[DFT (PBEsol)] In3Ga2P2As3 [Cm], neutral phosphorus-on-arsenic antisite defect (next to 3 Ga and 1 In), 30-atom simulation cell, with respect to the elemental phases: formation energy = -0.05 eV
[PET-OMat-S (machine-learned potential)] Nb2PtNi [I4/mmm], neutral missing niobium atom, 36-atom simulation cell, with respect to the elemental phases: formation energy = 2.00 eV
[DFT (PBEsol)] CsRbLa2O4 [P-6m2], neutral rubidium-on-cesium antisite defect, 32-atom simulation cell, with respect to the elemental phases: formation energy = -0.02 eV
[r2SCAN+D3(BJ)+SOC] La4SnSbSe2 [P2/m], neutral La vacancy (next to 1 Sb, 3 Se and 2 Sn), 32-atom cell, from the pure elements (remark: doubtful: it includes the strain energy of another functional's geometry): formation energy = 4.16 eV
[hybrid DFT (HSE06)] HfTi3Mo4C8 [P2/m], neutral hafnium-on-titanium antisite defect (site 2 of 2), 32-atom simulation cell, with respect to the elemental phases (remark: doubtful: it includes the strain energy of another functional's geometry): formation energy = 0.16 eV
[BLYP] Ba2Se3 [Cmc2_1], neutral selenium self-interstitial, selenium-rich, 30 atoms/cell (remark: doubtful: it includes the strain energy of another functional's geometry): formation energy = 0.53 eV
[mBEEF] K2NbSnO6 [Fm-3m], neutral Sn vacancy, 40-atom cell, from the pure elements (remark: doubtful: it includes the strain energy of another functional's geometry): formation energy = 8.49 eV
[MS-B86bl] Zr2Pd3Te10 [P-1], neutral palladium-on-tellurium antisite defect (site 1 of 5), 30-atom simulation cell, with respect to the elemental phases (remark: doubtful: it includes the strain energy of another functional's geometry): formation energy = 0.75 eV
[hybrid DFT (HSE06)] TaRu2Pt [P4/mmm], neutral Pt vacancy, 32-atom cell, from the pure elements (remark: doubtful: it includes the strain energy of another functional's geometry): formation energy = 4.80 eV
[r2SCAN+SOC] LaAlGe [P63/mmc], neutral La vacancy (site 2 of 2), 48-atom cell, from the pure elements: formation energy = 3.24 eV
[vdW-DF2] Ti6WIr5 [Cmmm], neutral missing iridium atom (site 2 of 3), 36-atom simulation cell, with respect to the elemental phases (remark: doubtful: it includes the strain energy of another functional's geometry): formation energy = 1.46 eV
[MACE-MPA-0 (machine-learned potential)] CdZnGeO4 [I2_12_12_1], neutral missing germanium atom, 28-atom simulation cell, with respect to the elemental phases: formation energy = 10.76 eV
[r2SCAN+D4] Ba2Ag2AsSb [P-6m2], neutral As vacancy, 24-atom cell, from the pure elements: formation energy = 3.43 eV
[DFT (r2SCAN)] CoPtNi2Al4 [I4/mmm], neutral missing aluminum atom, 32-atom simulation cell, with respect to the elemental phases: formation energy = 2.28 eV
[BLYP] MgAg2TeSe4 [Imma], neutral selenium-on-silver antisite defect (site 1 of 2), 32-atom simulation cell, with respect to the elemental phases (remark: doubtful: it includes the strain energy of another functional's geometry): formation energy = 0.72 eV
[DFT (PBEsol)] Sc4Rh2PdZn [R-3m], neutral missing zinc atom, 32-atom simulation cell, with respect to the elemental phases: formation energy = 0.79 eV
[r2SCAN+rVV10] Co5PdNi6 [Cmmm], neutral missing cobalt atom (site 1 of 3), 36-atom simulation cell, with respect to the elemental phases (remark: doubtful: it includes the strain energy of another functional's geometry): formation energy = 2.07 eV
[hybrid DFT (HSE06)] BaNiSe2O8 [R-3], neutral oxygen self-interstitial, 36-atom simulation cell, with respect to the elemental phases: formation energy = 2.53 eV
[vdW-DF-C09] PtCuTe4 [P2/m], neutral missing copper atom, 48-atom simulation cell, with respect to the elemental phases (remark: doubtful: it includes the strain energy of another functional's geometry): formation energy = 0.58 eV
[DFT (PBEsol)] La3Y5S8 [R-3m], neutral missing yttrium atom (site 2 of 3), 32-atom simulation cell, with respect to the elemental phases: formation energy = 1.75 eV
[r2SCAN+SOC] RuIrNi2Al4 [R-3m], neutral aluminum-on-iridium antisite defect, 32-atom simulation cell, with respect to the elemental phases: formation energy = 2.35 eV
[hybrid DFT (HSE06)] V13Pd3 [Amm2], neutral missing vanadium atom (site 2 of 7), vanadium-rich, 32 atoms/cell (remark: doubtful: it includes the strain energy of another functional's geometry): formation energy = 2.30 eV
[hybrid DFT (HSE06)] ordered LaIn0.2Al0.8 [P4/mmm], neutral missing lanthanum atom (site 3 of 3), 40-atom simulation cell, with respect to the elemental phases (remark: doubtful: it includes the strain energy of another functional's geometry): formation energy = 2.28 eV
[BEEF-vdW] Ta4W3 [I4/mmm], neutral W vacancy (next to 4 Ta and 4 W), 35-atom cell, W-rich (remark: doubtful: it includes the strain energy of another functional's geometry): formation energy = 3.70 eV
[SevenNet-0 (machine-learned potential)] ZrNb2MoN4 [P3m1], neutral missing nitrogen atom (next to 3 Mo and 3 Nb), 32-atom simulation cell, with respect to the elemental phases: formation energy = 0.58 eV
[SevenNet-0 (machine-learned potential)] Si2CGe [Pmc21], neutral Si vacancy (site 2 of 4), 32-atom cell, from the pure elements (remark: doubtful: it relaxed to a cell whose proportions differ from the given one's by over 8%): formation energy = 1.61 eV
[MACE-MPA-0+D3(BJ) (machine-learned potential)] In2Ga5As5Sb2 [Cm], neutral missing indium atom (next to 3 As and 1 Sb), 42-atom simulation cell, with respect to the elemental phases: formation energy = 1.70 eV
[hybrid DFT (HSE06)] HfNb2V3N6 [P3m1], neutral hafnium-on-niobium antisite defect (site 2 of 2), 48-atom simulation cell, with respect to the elemental phases (remark: doubtful: it includes the strain energy of another functional's geometry): formation energy = -0.47 eV
[DFT (PBEsol)] CoNi [P-3m1], neutral cobalt-on-nickel antisite defect, nickel-rich, 36 atoms/cell: formation energy = 0.00 eV
[r2SCAN+D3(BJ)] Ga4Al3N7 [Cm], neutral N vacancy (site 5 of 7), 28-atom cell, from the pure elements: formation energy = 4.72 eV
[MACE-MPA-0+D3(BJ) (machine-learned potential)] Cd2Zn4S3Se3 [Pmm2], neutral Cd vacancy (next to 2 S and 2 Se), 24-atom cell, from the pure elements: formation energy = 2.92 eV
[hybrid DFT (HSE06)] ScZr2Zn3 [P4/mmm], neutral missing zinc atom (next to 4 Sc and 4 Zr), 24-atom simulation cell, with respect to the elemental phases (remark: doubtful: it includes the strain energy of another functional's geometry): formation energy = 2.05 eV